Formula, Case, Functional, Remark, Result
amorphous SiO2 surface with an OH density of 4.1 nm⁻², "reaction O-H* + HfCl4 → O-HfCl3* + HCl at a full inhibitor layer of benzoic acid (bound by PhCOOH + OH* → C7H5O2* + H2O; 3.4 per nm²), 1.45 nm² of surface per supercell", ωB97M-V//r²SCAN+rVV10, not checked against measurements; one patch of a glass that a learned potential made; the slab has a lower form, "ΔE‡ relative to the separated reactants 0.76 eV; Ea from the adsorbed state 1.88 eV; ΔETS = ETS(with inhibitor) − ETS(without inhibitor), best site on each surface 1.47 eV; final-state energy with products adsorbed, relative to reactants at infinite separation 0.64 eV; reaction energy from the separated reactants to the separated products 0.31 eV"
unpassivated a-HfO2 slab without adsorbates, "reaction [C2H6N]* + Ru(tmm)(CO)3 → [C2H6N]Ru(tmm)(CO)2* + CO (Ru(tmm)(CO)3 = tricarbonyl(trimethylenemethane)ruthenium) at a full inhibitor layer of (dimethylamino)trimethylsilane (bound by SiMe3(NMe2) → SiC3H9* + C2H6N*; 0.8 per nm²), 1.19 nm² of surface per supercell", r²SCAN+rVV10, not checked against measurements; an unconfirmed saddle; one patch of a glass that a learned potential made, ΔE‡ relative to the separated reactants 1.31 eV; Ea from the adsorbed state 2.34 eV
Si(110) surface with each topmost Si atom capped by one hydrogen atom, "reaction Si-H* + RuO4 → Si-(RuO4·H)*, 1.25 nm² of surface per supercell", optB88-vdW//r²SCAN+rVV10, r2SCAN+rVV10 missed its lab check on barriers; a lower path may exist, ΔE‡ relative to the separated reactants -0.28 eV
clean Ru(0001), "reaction [C6H5S]* + Ru(EtCp)2 → EtCp* + [C6H5S]Ru(EtCp)* (Ru(EtCp)2 = bis(ethylcyclopentadienyl)ruthenium) at a full inhibitor layer of benzenethiol (bound by PhSH → C6H5S* + ½ H2; 1.9 per nm²), 1.57 nm² of surface per supercell", r²SCAN+rVV10, "not checked against measurements; from a constrained structure, not a true saddle", ΔE‡ relative to the separated reactants 3.01 eV; Ea from the adsorbed state 3.81 eV
clean Rh(111), "reaction Ru(EtCp)2 → C14H17Ru* + H* (by C-H scission; Ru(EtCp)2 = bis(ethylcyclopentadienyl)ruthenium) at a full inhibitor layer of (dimethylamino)trimethylsilane (bound by SiMe3(NMe2) → SiC5H14N* + ½ H2; 2.0 per nm²), less one molecule per cell,, 0.99 nm² of surface per supercell", optB88-vdW//r²SCAN+rVV10, not checked against measurements; its electronic state is in doubt; r2SCAN+rVV10's magnetism here may be an artefact, "ΔE‡ relative to the separated reactants -0.36 eV; ΔETS = ETS(with inhibitor) − ETS(without inhibitor), best site on each surface 1.01 eV; final-state energy with products adsorbed, relative to reactants at infinite separation -1.09 eV"
clean W(110), "reaction HfCp2Cl2 → Hf(C5H5)2Cl* + Cl* (HfCp2Cl2 = dichlorobis(cyclopentadienyl)hafnium) at a full inhibitor layer of aniline (bound by aniline → C6H6N* + ½ H2; 2.7 per nm²), 1.48 nm² of surface per supercell", rev-vdW-DF2//r²SCAN+rVV10, not checked against measurements; the top may be a constrained point on the way into the layer, ΔE‡ relative to the separated reactants -0.54 eV
clean Cu(111), "reaction HfCp(NMe2)3 → C11H22HfN3* + H* (by C-H scission; HfCp(NMe2)3 = (cyclopentadienyl)tris(dimethylamido)hafnium) at a full inhibitor layer of butyltrihydroxysilane (bound by Si(nBu)(OH)3 → SiC4H11O3* + ½ H2; 5.4 per nm²), 1.48 nm² of surface per supercell", optB88-vdW//r²SCAN+rVV10, "not checked against measurements; a surface atom is drawn up, over an unknown barrier; from a constrained structure, not a true saddle; the reference layer relaxed to a lower form", "ΔE‡ relative to the separated reactants 2.84 eV; Ea from the adsorbed state 3.60 eV; ΔETS = ETS(with inhibitor) − ETS(without inhibitor), best site on each surface 3.38 eV"
bare amorphous Al2O3, "reaction RuCp2 → Ru(C5H5)* + C5H5* (RuCp2 = bis(cyclopentadienyl)ruthenium), 1.11 nm² cell", r²SCAN+rVV10, this method missed its lab check on barriers; a lower path may exist; one patch of a glass that a learned potential made, ΔE‡ relative to the separated reactants 1.41 eV
"W-terminated WC(0001), bare", "reaction Hf(NMe2)4 → C8H23HfN4* + H* (by C-H scission; Hf(NMe2)4 = tetrakis(dimethylamido)hafnium) at a full inhibitor layer of aniline (bound by aniline → C6H6N* + ½ H2; 3.4 per nm²), less one molecule per cell,, 0.88 nm² of surface per supercell", rev-vdW-DF2//r²SCAN+rVV10, not checked against measurements; the layer has a lower form, "ΔE‡ relative to the separated reactants -0.56 eV; ΔETS = ETS(with inhibitor) − ETS(without inhibitor), best site on each surface 2.45 eV; final-state energy with products adsorbed, relative to reactants at infinite separation -1.06 eV"
bare TiN(100), "reaction [C4H10N]* + Mo(CO)6 → [C4H10N]Mo(CO)5* + CO at a full inhibitor layer of butylamine (bound by BuNH2 → C4H10N* + ½ H2; 5.6 per nm²), 1.78 nm² cell", optB88-vdW//r²SCAN+rVV10, "not checked against measurements; from a constrained structure, not a true saddle", ΔE‡ relative to the separated reactants 3.59 eV
amorphous TiO2 surface with an OH density of 4.1 nm⁻², "reaction O-[C3H9Si]* + TiCl4 → O-TiCl3* + [C3H9Si]Cl at a full inhibitor layer of (dimethylamino)trimethylsilane (bound by SiMe3(NMe2) + H* → SiC3H9* + C2H7N; 3.4 per nm²), 1.46 nm² of surface per supercell", optB88-vdW//r²SCAN+rVV10, not checked against measurements; one patch of a glass that a learned potential made, "ΔE‡ relative to the separated reactants 0.33 eV; Ea from the adsorbed state 1.32 eV; final-state energy with products adsorbed, relative to reactants at infinite separation -0.92 eV; reaction energy from the separated reactants to the separated products -0.33 eV"
a-MoO3 with 4.1 OH/nm² (Mo native oxide model), "reaction [C4H12NSi]* + Ru(tmm)(CO)3 → [C4H12NSi]Ru(tmm)(CO)2* + CO (Ru(tmm)(CO)3 = tricarbonyl(trimethylenemethane)ruthenium) at a full inhibitor layer of bis(dimethylamino)dimethylsilane (bound by SiMe2(NMe2)2 + H* → SiC4H12N* + C2H7N; 2.0 per nm²), less one molecule per cell,, 1.46 nm² of surface per supercell", optB88-vdW//r²SCAN+rVV10, "not checked against measurements; from a constrained structure, not a true saddle; its electronic state is in doubt; one patch of a glass that a learned potential made", ΔE‡ relative to the separated reactants 0.69 eV; Ea from the adsorbed state 1.84 eV
0.50 ML O/Mo(110) in the (2×1) phase (3-fold hollow sites), "reaction [C6H5N]H* + Ru(EtCp)2 → [C6H5N]Ru(EtCp)* + EtCpH (Ru(EtCp)2 = bis(ethylcyclopentadienyl)ruthenium) at a full inhibitor layer of aniline (bound by aniline → C6H6N* + ½ H2; 3.9 per nm²), less one molecule per cell,, 1.82 nm² of surface per supercell", rev-vdW-DF2//r²SCAN+rVV10, "not checked against measurements; from a constrained structure, not a true saddle", ΔE‡ relative to the separated reactants 4.10 eV; Ea from the adsorbed state 4.72 eV
"Si0.5Ge0.5(100) terminated with OH on the Si atom and H on the Ge atom of every dimer, on alternate sides of the row", "reaction Ge-H* + Ru(EtCp)2 → Ge-Ru(EtCp)* + EtCpH (Ru(EtCp)2 = bis(ethylcyclopentadienyl)ruthenium) at a full inhibitor layer of (dimethylamino)trimethylsilane (bound by SiMe3(NMe2) + H* → SiC3H9* + C2H7N; 3.3 per nm²), less one molecule per cell,, 1.22 nm² of surface per supercell", HSE06-D3(BJ)//r²SCAN+rVV10, "not checked against measurements; a higher saddle may lie on the way; from a constrained structure, not a true saddle; one random arrangement of the alloy", "ΔE‡ relative to the separated reactants 2.73 eV; Ea from the adsorbed state 3.73 eV; ΔETS = ETS(with inhibitor) − ETS(without inhibitor), best site on each surface 1.62 eV"
non-crystalline Si3N4 with areal densities of 4.3 F and 4.3 NH per square nanometre, "reaction N-H* + Ru(PhEt)(Et-chd) → N-Ru(PhEt)(Et-chd·H)* (Ru(PhEt)(Et-chd) = (1-ethyl-1,4-cyclohexadiene)(ethylbenzene)ruthenium), 1.16 nm² of surface per supercell", r²SCAN+rVV10, this method missed its lab check on barriers; a lower path may exist; its edge-sharing tetrahedra may be unusually reactive; one patch of a glass that a learned potential made; the saddle may be that of another motion; the slab has a lower form, ΔE‡ relative to the separated reactants 0.73 eV
"bare CoSi2(111), ending in a Si-Co-Si trilayer", "reaction Hf(NMe2)4 → C8H23HfN4* + H* (by C-H scission; Hf(NMe2)4 = tetrakis(dimethylamido)hafnium) at a full inhibitor layer of aniline (bound by aniline → C6H6N* + H*; 3.6 per nm²), 1.10 nm² cell", optB88-vdW//r²SCAN+rVV10, "not checked against measurements; from a constrained structure, not a true saddle", "ΔE‡ relative to the separated reactants 3.06 eV; Ea from the adsorbed state 4.06 eV; ΔETS = ETS(with inhibitor) − ETS(without inhibitor), best site on each surface 4.84 eV"